Compound; Case; Method; Remark; NQCC C_Q for Ga-71 [MHz]; Quadrupolar asymmetry parameter ηQ
amorphous In-Ga-Zn oxide (In:Ga:Zn = 1:4:1); "Ga atom (bonded to 5 O; 2.83 Å from the defect) at interstitial H (charge +1; as a hydroxyl; nearest metals Zn at 2.5 Å, Ga at 2.6 Å, In at 2.6 Å, Ga at 2.8 Å and Ga at 2.8 Å)"; r²SCAN; "such values missed their lab check; a learned potential made the glass; includes a lasting rearrangement of the glass"; -17.0; 0.71